First-principles data

Within PET-OMAD-S (machine-learned potential), tetragonal RuIr4 (I4/m, No. 87) is found to have an E_form of -0.01 eV atom⁻¹.
The (11-20) surface of CrRh3 (P-6m2) (4.0 Å film) was studied in r2SCAN+rVV10, where its mean density of states in a window of roughly ±0.2 eV centred on EF equals 1.349 states/eV per atom.
Within DFT (PBEsol), P at the Te position (PTe) (site 2 of 2) in monoclinic Cu2CdSnSTe3 (Cm, No. 8) (substitution level 1/12) is found to have a mean density of states in a window of roughly ±0.4 eV centred on EF of 0.290 states/eV per atom.
monoclinic ScSbS3 (P21/m, No. 11) was studied in PET-OMat-S+D3(BJ) (machine-learned potential), where its mean atomic volume equals 22.5 Å³ per atom.
Within PET-OMat-S (machine-learned potential), monoclinic HfPtSe2Te2 (Cm, No. 8) (remark: doubtful: it includes the strain energy of another functional's geometry) is found to have an E_form of -0.71 eV atom⁻¹.
monoclinic MgMnBi2S4Cl2(010) (C2/m, No. 12) (5.7 Å thick film) was studied in HSE06 hybrid DFT (remark: not the ground state), where its net magnetization equals 0.50 μB per atom.
Within DFT (PBEsol), a neutral La vacancy (8-fold site) in La2Pt3PdSn2 (P3m1) (32-atom cell, from the pure elements) (remark: doubtful) is found to have an E_form of 4.14 eV.
Within r2SCAN meta-GGA, a slab model of the (110) surface of W2IrRh (about 8 Å thick, with nickel in place of the outermost rhodium) is found to have a work function φ of 4.65 eV.